Simulation summary

crystal & symmetry & system & method & remark & result \\
\hline
the reaction Rh(C2H4)2(Cp)* → Rh(C2H4)2* + (Cp)* on Si-terminated MnP-type RhSi(011) (axes b < a < c) & - & - & RPBE//rev-vdW-DF2 & DFT didn't follow the whole path; the saddle is mainly another motion than the bond's breaking; the reactant is unbound in this method, so this means little & activation barrier from the adsorbed reactant 0.79 eV \\
gas-phase electron-impact dissociative ionization SnH(OH)₂ + e⁻ → H⁺ + Sn(OH)₂ + 2e⁻ & - & - & r2SCAN-D4//ωB97X-D3(BJ) & not checked against measurements & thermochemical threshold energy at 0 K 14.62 eV \\
aqueous Sc(OH)F(H₂O)-OSc(OH)₂(H₂O) + HF + H₃O⁺ reaction (Sc–O cleavage, Sc₂O₃ cluster model) & - & 3 additional explicit water molecules, 1 M preassociated etchant, incoming ligand binds to the metal first & ωB97M-V/C-PCM//B3LYP-D4 & this method missed its lab check; the change with temperature is unreliable; the metal has fewer neighbors than in many solids, so may react far more easily than its film; the metal may hold too few waters; ωB97M-V's barriers on metals are below measured ones; forms with a further bridge, which can be much lower, were left out & log10 of the Eyring rate per bond in s⁻¹ (80 °C, 1 mol/L of preassociated etchant) 4.2 \\
reaction Ta(NH)* → TaN* + H* on N-terminated ε-TaN(10-11) & - & - & harmonic transition-state theory on r2SCAN+rVV10//rev-vdW-DF2 & the same calculation in rev-vdW-DF2 missed its lab check on barriers & log10 of the forward rate constant in s⁻¹ (200 °C) 3.9; log10 of the forward rate constant in s⁻¹ (300 °C) 5.5; log10 of the forward rate constant in s⁻¹ (400 °C) 6.6; log10 of the backward rate constant in s⁻¹ (300 °C, per site at unit coverages) -2.4 \\
Si-terminated (021) surface of C49-TiSi₂ (indexed with a < c < b) with a layer of adsorbed O atoms & - & simulation cell of 1.36 nm² in the surface plane & r2SCAN+rVV10//rev-vdW-DF2 & not checked against measurements; the surface itself rearranges; lies above a mixture of thinner and denser layers in rev-vdW-DF2 & mean formation energy per adsorbate (9.6 per nm², against O2(g)) -3.73 eV; mean formation energy per adsorbate (11.1 per nm², against O2(g)) -3.75 eV \\
interstitial Sc in a-SiCN:H with 39 at.% H & - & ground-state site in each structural model, averaged over models & r2SCAN & not checked against measurements; the glass is a bond-switching model & transition level above valence band (+3/+1) 0.06 eV; transition level above valence band (+1/0) 2.65 eV \\
an O vacancy with added N near the interface of amorphous Al2O3 on amorphous InGa3Zn2O8 & - & 1.1 Å into the amorphous InGa3Zn2O8 from interface 1 & TASK & one site in one model; shallow levels aren't counted; includes a wider rearrangement of the stack; its depth differs with its charge & stable charge with the Fermi level at the VBM of amorphous InGa3Zn2O8 4 e; stable charge with the Fermi level at the CBM of amorphous InGa3Zn2O8 -1 e \\
zircon-type hafnium orthosilicate & - & Mo substituting for Si & r2SCAN & - & distance from the Mo atom to its nearest neighbour, O (charge -1) 1.92 Å; displacement of the Mo atom from the lattice site (charge -1) 0.00 Å; distance from the Mo atom to its nearest neighbour, O (charge -3) 1.93 Å; displacement of the Mo atom from the lattice site (charge -3) 0.67 Å; distance from the Mo atom to its nearest neighbour, O (charge -4) 1.91 Å; displacement of the Mo atom from the lattice site (charge -4) 0.53 Å \\
Ge–Si bond cleavage in Ge(SiH₃)F₂-SiH₃ (a cluster model of SiGe) by HF₂⁻ in aqueous solution & - & extra explicit waters: 3, etchant: 1 M, mechanism: associative & ωB97M-V/SMD//B3LYP-D4 & this method missed its lab check; B3LYP-D4 and ωB97M-V disagree, so the saddle may be misplaced; ωB97M-V's barriers for Ge and SiGe are far above those from measured etch rates & Gibbs energy barrier at 25 °C (largest rise from the reactants or any minimum reached first) 141.3 kJ/mol; log10 of the Eyring rate per bond in s⁻¹ (25 °C, 1 mol/L of etchant) -12.0; log10 of the second-order Eyring rate constant per bond in L mol⁻¹ s⁻¹ (25 °C, dilute limit) -12.0 \\
gas-phase dissociative electron attachment e⁻ + Ru(Me-amd)2(CO) → Ru(Me-amd)(CO) + Me-amd⁻ & - & Me-amd: N,N'-dimethylacetamidinato & ωB97M-V//ωB97X-D3(BJ) & not checked against measurements & thermochemical threshold energy at 0 K 1.85 eV \\
amorphous HfO₂ with 6.7×10¹⁴ OH/cm² & - & reaction O-H* + Hf(NMe2)4 → O-Hf(NMe2)3* + HNMe2 (Hf(NMe2)4 = tetrakis(dimethylamido)hafnium) at a full inhibitor layer of 3-hexyne (bound by hexyne + H* → C6H11*; 2.5 per nm²), less one molecule per cell,, lateral cell area: 1.19 nm² & r2SCAN+rVV10 & not checked against measurements; one patch of a glass that a learned potential made & transition-state energy (relative to the separated reactants) -0.79 eV; activation barrier (from the adsorbed state) 0.23 eV; shift of the transition-state energy by the inhibitor (inhibited less uninhibited surface, each at its best site) 1.26 eV; reaction energy (from the separated reactants to the adsorbed products) -1.82 eV; reaction energy (from the separated reactants to the separated products) -1.42 eV \\
elemental silicon & - & Zn–In complex (Zn_Si–In_Si), charge 0, spin 1/2, about Cs symmetry, nucleus: Si with 1 Zn at 2.32 Å and 3 Si at 2.33 to 2.36 Å, 4.07 Å from the atom with the most spin & HSE06 & the cell is far too small for this state & net spin on the atom (in its Voronoi cell) 0.001 electrons; net s spin on the atom (in its PAW sphere) -0.001 electrons; net d spin on the atom (in its PAW sphere) 0.001 electrons \\
amorphous InGaZnO4 with 6.9 OH per nm² & - & surface Ga atom (bonded to 5 O; 1.4 Å below the adsorbate-free surface's top heavy atom) beside intact adsorbed Si2Cl6, coverage 0.86 per nm² & PBEsol ΔSCF on r2SCAN+rVV10 geometries & its lab check passed, but had no case like this; one small patch, and a learned potential made the glass; the surface is metastable, as it has a lower form; at best metastable, as a reacted form is lower; a bond of the surface opens & core-level Ga 2p3/2 binding-energy shift (relative to the substrate's own line) -0.17 eV \\
gas-phase dissociative ionization e⁻ + RuMeF3 → RuF3⁺ + CH3 + 2 e⁻ & - & - & CCSD(T)//ωB97X-D3(BJ) & not checked against measurements; a ground state's spin is unsure & thermochemical threshold energy at 0 K 12.79 eV \\
gas-phase reaction GeCl3(OiPr) → GeCl3(OH) + propene & - & - & PBE0-D3(BJ) & not checked against measurements & activation enthalpy at 298 K (one step) 217.2 kJ/mol; activation entropy at 298 K and 1 bar (one step) 9 J/(mol K) \\
OSG (SiCOH) with one methyl group per Si atom (modeled as Si₂₂C₂₂O₃₃H₆₆) & - & reaction Si-CH3 + H2 → Si-H + CH4 of one molecule with one Si-CH3 bond, scission of a representative 1.84 Å bond, with 3 O and 1 C around the attacked silicon and 3 H and 1 Si around the leaving carbon, whose other bonds lie 110°, 111° and 113° from it & PBE0-D3(BJ) on r2SCAN+rVV10 geometries & not checked against measurements; the glass is a bond-switching model & energy of the molecule beside the bond before it reacts (relative to the free gas and the empty glass) -0.03 eV \\
dissociative electron attachment to gas-phase InFI yielding InF⁻ + I & - & - & CCSD(T)//ωB97X-D3(BJ) & not checked against measurements & thermochemical threshold energy at 0 K 0.42 eV \\
cubic iridium & Fm3̄m & vacancy-mediated migration of Ti, substitutional on the Ir site, paired with V_Ir & r2SCAN & - & Bader charge of Ti (in the lowest state) 1.62 e; magnetic moment of Ti (in the lowest state) 0.0 μB; relaxation volume (in the lowest state) -4.7 Å³; shortest Ti-Ir distance (in the lowest state) 2.70 Å \\
CH3 adsorbed on Ru(0001), with a full layer of H in fcc hollows & - & coverage 0.99 per nm², reacted: CH4 (with H from the surface, unbound) & vdW-DF2 & not checked against measurements; other products may be lower & reactive adsorption energy from the gas (negative if exothermic) -2.16 eV \\
α-quartz silicon dioxide & P3₂21 & H–Ga complex (Hᵢ–Ga_Si), charge -1, spin 1/2, about C1 symmetry, nucleus: O with 2 Si at 1.60 Å, 2.89 Å from the atom with the most spin & HSE06 & this charge is never the stable one & principal ¹⁷O hyperfine value (smallest in size) -69.1 MHz; principal ¹⁷O hyperfine value (middle in size) -69.4 MHz; principal ¹⁷O hyperfine value (largest in size) -92.2 MHz; core-polarization part of the isotropic ¹⁷O hyperfine coupling 4.81 MHz \\
rutile TiO₂ with 3 Ti replaced by Sn in a supercell of 8 formula units & - & one quasi-random cell, stress-free, space group C2, the ideal rutile cell's axes a ≤ b, single domain at 0 K and fixed strain & PBEsol & the same calculation in r2SCAN+rVV10 missed its lab check; functionals give different space groups; the cell is polar, so this may be a frozen ferroelectric's response; undoped rutile TiO2 comes out much too soft & lowest principal static permittivity 44.4; middle principal static permittivity 46.2; highest principal static permittivity 57.3 \\
amorphous Ga2O3 & - & O atom (bonded to 3 Ga; 2.98 Å from the defect) at an O vacancy (charge 0; the missing O was bonded to 4 Ga; nearest metals Ga at 1.5 Å, Ga at 1.8 Å, Ga at 2.3 Å, Ga at 2.3 Å and Ga at 3.4 Å) & HSE06 on r2SCAN geometries & such values missed their lab check; a learned potential made the glass & quadrupole coupling C_Q of ¹⁷O 5.69 MHz \\
the gas-phase dissociative ionization e⁻ + AuMe → Au⁺ + CH3 + 2 e⁻ & - & - & PBE0-D3(BJ)//ωB97X-D3(BJ) & not checked against measurements & thermochemical threshold energy at 0 K 11.85 eV \\
bixbyite indium sesquioxide & - & Si–Si complex (Si_In–Si_In), charge +2, on the In site with 6 O at 2.13 to 2.23 Å, atom: O with 1 Si at 1.69 Å and 2 In at 2.35 to 2.48 Å, 1.7 Å from the defect & PBEsol ΔSCF on r2SCAN geometries & such values missed their lab check & core-level O 1s binding-energy shift (relative to the perfect crystal) 1.02 eV \\
HCOOH* → COOH* + H* on Rh(111) & - & - & harmonic transition-state theory on RPBE//rev-vdW-DF2 & the saddle is mainly another motion than the bond's breaking & log10 of the forward rate constant in s⁻¹ (200 °C) 6.5; log10 of the forward rate constant in s⁻¹ (300 °C) 7.6; log10 of the forward rate constant in s⁻¹ (400 °C) 8.3; log10 of the backward rate constant in s⁻¹ (300 °C, per site at unit coverages) 3.7; log10 of the reaction probability per collision from the gas (300 °C) -8.4 \\
perovskite CaTiO3 & - & (001) film at +2% biaxial strain, space group Pmn21, pseudocubic axes a ≤ b, single domain at 0 K and fixed strain & PBEsol & the same calculation in r2SCAN+rVV10 missed its lab check; the cell is polar, so this may be a frozen ferroelectric's response; r2SCAN+rVV10 overestimates undoped CaTiO3's permittivity & lowest principal static permittivity 51.4; middle principal static permittivity 71.0; highest principal static permittivity 82.4 \\
gas-phase reaction [Ga(OSiMe3)3]2 → 2 Ga(OSiMe3)3 & - & - & PBE0-D3(BJ) & not checked against measurements & dissociation enthalpy at 298 K 246.0 kJ/mol; reaction entropy at 298 K and 1 bar 242 J/(mol K) \\
•C≡Si3 defect near the interface of SiO₂ on polar-face 4H-SiC in model 2 & - & 0.9 Å from the SiO₂/4H-SiC(0001̄) C-face interface (interface 2), on the 4H-SiC side & TASK & one site in one model; the same calculation in HSE06 failed its lab check & transition level above valence band of 4H-SiC (0/-1) 1.36 eV \\
clean α-Al₂O₃(0001) & - & reaction AlCl3(PMe3)* + 3 H* (on O) → Al vacancy holding 3 H + AlCl3(PMe3)(g) at a top Al atom (originally bonded to 3 O), lateral cell area of 1.37 nm² & HSE06-D3(BJ)//r2SCAN+rVV10 & not checked against measurements; a state may be metastable & desorption energy of the etch product 3.24 eV \\
amorphous phase of In-Ga-Zn-O with 3:1:1 cation stoichiometry & - & Ga atom (bonded to 4 O; 3.49 Å from the defect) at interstitial H (charge -1; as a hydroxyl; nearest metals Ga at 2.5 Å, In at 2.7 Å, In at 3.0 Å, In at 3.0 Å and In at 3.3 Å) & LAK on r2SCAN geometries & such values missed their lab check; a learned potential made the glass; it may ionize in a larger cell; metals trap two of the electrons, and in HSE06 such forms are almost never as stable as charge +1; includes a lasting rearrangement of the glass & quadrupole coupling C_Q of ⁷¹Ga 12.5 MHz \\
the aqueous cleavage of the Si-N bond of SiH3-NHSiH3 (a cluster model of hydrogen-rich nitride or polysilazane) by HF with H3O⁺ & - & 3 further explicit waters, etchant at 1 mol/L, its parts already together, an alternative to the lowest path found, associative path & LC-ωPBE-D3(BJ)/SMD//B3LYP-D4 & this method missed its lab check; rough, as a constrained structure stands in for a saddle; ωB97M-V's Si-N barriers are far below those from measured etch rates & Gibbs energy barrier at 25 °C (largest rise from the reactants or any minimum reached first) 27.7 kJ/mol \\
clean GaAs(001) with the β2(2×4) reconstruction & - & reaction PH2C(CH3)3(g) → PHC(CH3)3* + H* (dissociative adsorption; PHC(CH3)3 goes to the Ga atom and H to the As atom) at a threefold atom at the trench's edge and the dimer atom that it bears (bare Ga and bare As), 2.55 nm² slab cell & HSE06-D3(BJ)//r2SCAN+rVV10 & r2SCAN+rVV10 missed its lab check on barriers & activation barrier (from the adsorbed state) 1.39 eV; transition-state energy (relative to the separated reactants) -0.21 eV; reverse barrier 0.72 eV \\